Calculations on a polar o-phase (Pca21) HfO$_2$ (100) film with 6 layers of metal ions and vacuum on both sides (polar c direction, ε$_∥$ = -1.5% (biaxial), both faces bare) with HSE06 on r2SCAN+rVV10 geometries (remark: not checked against measurements) yield an E$_{surf}$ (mean of both faces, relative to the equally strained crystal) of 1.53 J/m^2, an energy relative to the unstrained bulk monoclinic (P21/c) phase of 489.1 meV per cation, a bulk energy change from the unstrained monoclinic (P21/c) phase to the parent crystal at the slab's strain of 97.7 meV per cation and an abs(E$_{vac}$(top face) − E$_{vac}$(bottom face)) of 0.00 eV.

With LDA on r2SCAN+rVV10 geometries, we obtain for an unsupported 5-cation-layer Hf$_{0.5}$Zr$_{0.5}$O$_2$ (210) slab cleaved from the antipolar Pbca phase (bare slab with cations ordered in alternating Hf and Zr planes, Miller indices for a 10.0 × 5.2 × 5.1 Å cell) (remark: not checked against measurements) an E$_{surf}$ (mean of both faces) of 1.92 J/m^2, a ΔE vs. bulk monoclinic (P21/c) of 906.8 meV per cation, an E(parent bulk) − E(monoclinic P21/c bulk) of 27.2 meV per cation and an abs(E$_{vac}$(top face) − E$_{vac}$(bottom face)) of 0.18 eV.

Calculations on an m-ZrO$_2$ (010) slab in vacuum (P21/c, 6 cation layers) (adsorbate density 2 HCl/27 Å² on each face) with PBEsol on r2SCAN+rVV10 geometries (remark: not checked against measurements) yield an E$_{surf}$ (mean of both faces, relative to the crystal and free HCl at 0 K) of -0.20 J/m^2, an energy above the monoclinic bulk (space group P21/c), with HCl referenced to the free molecule at 0 K of -55.3 meV per cation and an average adsorption energy E$_{ads}$ per HCl molecule, referenced to the clean slab (negative if favourable) of -1.279 eV.

Calculations on an unsupported (0001) slab of corundum-type α-Al$_2$O$_3$ (space group R$\bar{3}$c) containing 8 cation layers (1 adsorbed HF per face per 20 Å² surface unit cell, indices based on a 4.8 × 4.8 × 13.0 Å unit cell) with r2SCAN on r2SCAN+rVV10 geometries (remark: not checked against measurements) yield an E$_{surf}$ (mean of both faces, relative to the crystal and free HF at 0 K) of 0.12 J/m^2, an E$_{rel}$ (refs. bulk R$\bar{3}$c α phase and free HF, 0 K) of 17.7 meV per cation and an average adsorption energy E$_{ads}$ per HF molecule, referenced to the clean slab (negative if favourable) of -2.197 eV.